First-principles data

- TlInS2-III in P63/mmc: LDA shear modulus (Hill average) 27.43 GPa, Young's modulus (Hill average) 71.34 GPa, elastic constant C11 96.84 GPa, elastic constant C12 43.34 GPa, elastic constant C13 40.64 GPa, elastic constant C33 92.88 GPa
- In2TeSe, freestanding sheet, biaxially strained in plane by -1%: r²SCAN hole mass (harmonic mean over directions) 0.856 m_e, energy relative to the unstrained cell 1.383 meV/atom, mean in-plane stress, positive in tension -0.347 N/m
- ScBi2GaO6 in R-3, -2% biaxial strain in the (0001) plane: LDA hole mass (harmonic mean over directions) 1.542 m_e
- ZrHf2Se6 in P-31m, No. 162, external pressure of 3 GPa: PBE+D3(BJ) lowest optical phonon at the zone centre (negative if imaginary) 66.04 cm⁻¹
- Cu3MgS4 in P4mm, No. 99: rev-vdW-DF2 formation energy -0.32 eV/atom
- Sn2SSe3 in P-3m1, No. 164, uniaxial [1-100] strain of +2%: PBE+D3(BJ) mean transverse strain -0.651 %
- PbSnO2 in Cm, No. 8: rev-vdW-DF2 mean distance from the Pb site to its 2 nearest neighbours 2.294 Å
- HfZrGeTiO8 in I-4, No. 82: SevenNet-0+D3(BJ) (machine-learned potential) elastic constant C44 50.35 GPa